When Ni on Ti's site in Pb2ZrTiO6 (R3m) is calculated with DFT-HSE06, the distance between Ni and its nearest neighbor O in the -4 charge state is 1.81 Å and the displacement of Ni from the lattice site in charge state -4 is 1.18 Å.